Calculated properties

| Formula | Symmetry | Case | Theory | Remark | Electron affinity [eV] | experiment |
|---|---|---|---|---|---|---|
| SnZnS2 | - | copper at the zinc position in a sheet, 1 in 8 | DFT (r2SCAN) | doubtful | 5.69 | - |
| rhombohedral ZnReF6 | No. 148 | (11-20) facet, 7.8 Å film | HISS | - | 4.23 | - |
| rhombohedral Cd3ZnSTe3 | No. 160 | (11-20) facet, 11.0 Å film | DFT-PBEsol | - | 4.05 | - |
| orthorhombic GdCuO3 | No. 62 | (100) facet, 12.5 Å film | DFT (r2SCAN) | - | 5.51 | - |
| monoclinic Sb2Se3 | No. 14 | nanosheet, 2 layers | TM | - | 4.15 | Sb2Se3 (Pnma): electron affinity 4.15 eV |
| triclinic PdSeI2 | No. 2 | (010) facet, 12.7 Å film | MGGAC | - | 5.93 | - |
| high-pressure UO3 | - | (100) facet, 13.0 Å film | r2SCAN+rVV10 | - | 5.15 | - |
| tetragonal H4NI | - | nanosheet, 1 layer | rVV10 | - | 2.54 | - |
| hexagonal Y2PdAs2 | No. 186 | (11-20) facet, 4.2 Å film | DFT (r2SCAN) | - | 3.54 | - |
| tetragonal CaCu4P2 | No. 136 | (001) facet, 3.7 Å film | DFT (r2SCAN) | - | 3.45 | - |
| monoclinic Ga2AlBAs4 | No. 8 | (010) facet, 9.6 Å film | optPBE-vdW | - | 4.47 | - |
| monoclinic Zn2WO4 | No. 15 | (001) facet, 4.3 Å film | DFT-PBEsol | doubtful: the cells may differ in a second way, such as a distortion that only some of them made, so their differences needn't come from the stated change | 4.27 | - |
| SrZn2F6 | P-31m | (11-20) surface, 5.3 Å film | hybrid DFT (HSE06) | - | 2.58 | - |
| Y2Se3 | R-3c | (10-11) surface, 8.8 Å film | DFT (r2SCAN) | - | 4.28 | - |
| rhombohedral Sr2AsI | No. 166 | (11-20) facet, 13.7 Å film | PBEsol+D3 | - | 1.89 | - |
| monoclinic Ba4PoI4 | No. 12 | (110) facet, 9.2 Å film | hybrid DFT (HSE06) | - | 2.36 | - |